DFT results

clean m-HfO2(001), Si atom (bonded to 4 F, and to O of the surface) of intact adsorbed SiF4, at a coverage of 0.95/nm²; r²SCAN on r²SCAN+rVV10 geometries (remark: the surface is metastable, as it has a lower form; at best metastable, as a reacted form is lower; a bond of the surface opens); Bader charge on Si in the ground state: 3.26 e; QTAIM charge of Si in the presence of the core hole, including the hole's charge: 3.52 e; adsorbate Bader electron gain in the core-hole state (overstates charge transfer): 0.33
bare C54-TiSi2(001), surface Si atom (bonded to 2 Si and 4 Ti, and to Ti of the adsorbate; 0.1 Å below the adsorbate-free surface's top heavy atom) beside reacted TiCp(NMe2)3 (split into C6H18N3Ti (on Si and Ti) and C5H5 (on Ti)), coverage 0.64 per nm²; r²SCAN on r²SCAN+rVV10 geometries (remark: the thin slab distorts; the surface is metastable, as it has a lower form; other products may be lower); Bader charge on Si in the ground state: -0.75 e; QTAIM charge of Si in the presence of the core hole, including the hole's charge: -1.25 e
clean Si0.5Ge0.5(100)-p(2×2) with buckled dimers, surface Si atom (bonded to Si and 2 Ge, and to Cl of the adsorbate; 0.5 Å below the adsorbate-free surface's top heavy atom) beside reacted Si2Cl6 (split into Cl5Si2 (on Ge) and Cl (on Si)), at a coverage of 0.82/nm²; r²SCAN on r²SCAN+rVV10 geometries (remark: one random arrangement of the alloy; other products may be lower); Bader charge on Si in the ground state: 0.79 e; QTAIM charge of Si in the presence of the core hole, including the hole's charge: -0.11 e
bixbyite yttria, complex of a vacant oxygen site and a silicon substitutional on yttrium, charge -1, on the Y site with 6 O at 2.25 to 2.33 Å, atom: Si with 2 O at 1.73 Å and 2 Y at 2.96 to 2.99 Å, part of the defect; r2SCAN; ground-state Bader charge of Si: 0.61 e
4H-silicon carbide, complex of an interstitial fluorine atom and a gallium substitutional on silicon, 4H, q = 0, Si site (4 × C at 1.89–1.90 Å); r2SCAN; Si Bader charge averaged over 2 atoms located 3.3 Å from the center of the defect: 2.79 e; C Bader charge averaged over 2 atoms located 3.3 Å from the center of the defect: -2.74 e; Bader partial charge q on one silicon atom lying 3.5 Å from the defect center: 2.77 e; C Bader charge averaged over 2 atoms located 3.5 Å from the center of the defect: -2.75 e
Ta5N6 (space group P63/mcm), Si migration by the interstitial mechanism; r2SCAN; net atomic charge of Si from Bader analysis, lowest-energy state: 3.04 e; Si magnetic moment in the lowest-energy configuration: 0 μB; defect-induced volume change upon relaxation, lowest-energy state: 2.5 Å³; shortest Si-N distance in the lowest-energy state: 1.92 Å
O-precovered Ru(0001) (0.25 ML, hcp sites, 2×2), Si atom (bonded to C and 3 Cl) of intact adsorbed SiMeCl3, at a coverage of 0.99/nm²; r²SCAN on r²SCAN+rVV10 geometries (remark: at best metastable, as a reacted form is lower); Bader charge on Si in the ground state: 2.83 e; QTAIM charge of Si in the presence of the core hole, including the hole's charge: 1.93 e; adsorbate Bader electron gain in the core-hole state (overstates charge transfer): 0.61
bare β-Si3N4(10-10), Si atom (bonded to 4 Cl) of intact adsorbed SiCl4, coverage 0.76 per nm²; r²SCAN on r²SCAN+rVV10 geometries (remark: at best metastable, as a reacted form is lower; less sure, as electrons probably drifted into a level that the hole pulls down); QTAIM charge of Si in the presence of the core hole, including the hole's charge: 2.25 e; adsorbate Bader electron gain in the core-hole state (overstates charge transfer): 0.22
bare, unpassivated (111) Cu2O, Si atom (in ClH2Si; bonded to 2 H and Cl, and to O of the surface) of reacted SiH2Cl2 (split into ClH2Si (on Cu and O) and Cl (on Cu)), at a coverage of 0.81/nm²; r²SCAN on r²SCAN+rVV10 geometries (remark: another termination may be more stable; the surface is metastable, as it has a lower form; includes a rearrangement of the slab; other products may be lower); Bader charge on Si in the ground state: 2.79 e